[r2SCAN] CoNi4 [R-3m, No. 166]: rms displacement along one axis at 0 K (Co) = 0.040 Å, rms displacement along one axis at 0 K (Ni) = 0.039 Å
[r2SCAN+SOC] MgCdTe2 [R3m, No. 160], p-type transport: Seebeck coefficient at 600 K (doping 1e+18 per cm³) = 583 μV/K, Seebeck coefficient at 600 K (doping 1e+19 per cm³) = 387 μV/K, Seebeck coefficient at 600 K (doping 1e+20 per cm³) = 207 μV/K, Seebeck coefficient at 600 K (doping 1e+21 per cm³) = 69 μV/K
[r2SCAN] Mn2GaCr3Se8 [R-3m], at 300 K: frequency below which heat is carried (50%) = 41 cm-1, frequency below which heat is carried (90%) = 108 cm-1
[HSE06+SOC] YSc5N6 [C2/m, No. 12]: undoped Seebeck coefficient (best conducting, 600 K) = -284 μV/K, undoped Seebeck coefficient (best conducting, 900 K) = -193 μV/K, undoped Seebeck coefficient (second, 600 K) = -281 μV/K, undoped Seebeck coefficient (second, 900 K) = -187 μV/K, undoped Seebeck coefficient (third, 600 K) = -238 μV/K, undoped Seebeck coefficient (third, 900 K) = -170 μV/K
[HSE06+SOC] AgP3S6 [P2/c, No. 13], p-type transport: Seebeck coefficient at 600 K (doping 1e+18 per cm³) = 726 μV/K, Seebeck coefficient at 600 K (doping 1e+19 per cm³) = 528 μV/K, Seebeck coefficient at 600 K (doping 1e+20 per cm³) = 332 μV/K, Seebeck coefficient at 600 K (doping 1e+21 per cm³) = 144 μV/K
[r2SCAN] Sr7Y6SF30 [R-3, No. 148]: isochoric specific heat at 298 K = 0.552 J/(g K)
[r2SCAN+rVV10] KHg2O2I [P6222, No. 180], T = 300 K: frequency below which heat is carried in 100 nm grains (50%) = 63 cm-1, frequency below which heat is carried in 100 nm grains (90%) = 184 cm-1
[r2SCAN] CsErP2O7 [P21/c, No. 14]: rms displacement along one axis at 298 K (Cs) = 0.145 Å, rms displacement along one axis at 298 K (Er) = 0.078 Å, rms displacement along one axis at 298 K (P) = 0.085 Å, rms displacement along one axis at 298 K (O) = 0.119 Å